We ran r²SCAN on Ag2Au6Ga [Immm] and found that its maximum ρλ over the transport axes is 19.5 ×10⁻¹⁶ Ω m².
When Ta4AlGeC2 [P-6m2] is calculated with r²SCAN, the maximum ρλ over the transport axes is 63.3 ×10⁻¹⁶ Ω m².
We ran r²SCAN on V2Ru3Ir3 [Pm] and found that its maximum ρλ over the transport axes is 12.5 ×10⁻¹⁶ Ω m².
We ran r²SCAN on ScIr3Si7 [R-3c] and found that its maximum ρλ over the transport axes is 370 ×10⁻¹⁶ Ω m².
When Ti3V [Cmcm] is calculated with r²SCAN, the maximum ρλ over the transport axes is 19.5 ×10⁻¹⁶ Ω m².
When LaPd2Sn [Pnma] is calculated with r²SCAN, the maximum ρλ over the transport axes is 76.0 ×10⁻¹⁶ Ω m².
We ran r²SCAN on Ti4Fe5Al [P4/mmm] and found that its maximum ρλ over the transport axes is 50.4 ×10⁻¹⁶ Ω m².
When Sr2Pt3Ga4Ge [P-4m2] is calculated with r²SCAN, the maximum ρλ over the transport axes is 59.9 ×10⁻¹⁶ Ω m².